Calculated properties

Calculations on CaMgMo2O8 (space group P2) with PBEsol (remark: doubtful) yield a hole effective mass (harmonic mean over directions) of 2.838 m0.
With vdW-DF2, we obtain for ordered Na0.75Li0.25AuBr2 (space group R-3m) (remark: doubtful) a hole effective mass (harmonic mean over directions) of 1.598 m0.
With r²SCAN+rVV10, we obtain for a 2D sheet of MoTe2 (space group P-6m2) (4 layers) a hole effective mass (harmonic mean over directions) of 0.630 m0.
With r2SCAN, we obtain for AgCaScSrTe4 (space group P2/m) a hole effective mass (harmonic mean over directions) of 0.435 m0, a G_Hill of 21.64 GPa, a Hill-averaged Young's modulus of 56.05 GPa, a Poisson's ratio (Voigt–Reuss–Hill average) of 0.295, a polycrystalline longitudinal elastic wave velocity vl of 3.735 km s⁻¹ and a S-wave velocity of the polycrystalline material of 2.014 km s⁻¹.
With TASK, we obtain for Al3PAsSb (space group C2221) a hole effective mass (harmonic mean over directions) of 0.379 m0.
With optPBE-vdW, we obtain for SrMg2Ti2O7 (space group Cm) (remark: doubtful) a hole effective mass (harmonic mean over directions) of 2.098 m0.
With mBEEF, we obtain for Cl5Cs2GeI (space group I4mm) a hole effective mass (harmonic mean over directions) of 1.456 m0.
With SCAN+rVV10, we obtain for Zn4SiGe3O12 (space group R3) a hole effective mass (harmonic mean over directions) of 2.296 m0.
With r²SCAN+rVV10, we obtain for Br4CrLi (space group P2/m) (remark: doubtful) a hole effective mass (harmonic mean over directions) of 1.222 m0.
With r2SCAN, we obtain for Lu2S2Te (space group Immm) a hole effective mass (harmonic mean over directions) of 0.332 m0.
Calculations on Ag2TeS2Se (space group Cmc21) with LDA yield a hole effective mass (harmonic mean over directions) of 1.033 m0.
Calculations on Be3HgTe6Zn2 (space group Cm) with r2SCAN yield a hole effective mass (harmonic mean over directions) of 0.469 m0.